First-principles data

crystal, space group, functional, bulk modulus [GPa]
Cd12 Na2 S13 Se2, "P1, triclinic", r2SCAN+rVV10, 50
FeMoO4 (iron(II) molybdate), "P-1, triclinic", r2SCAN+U, 213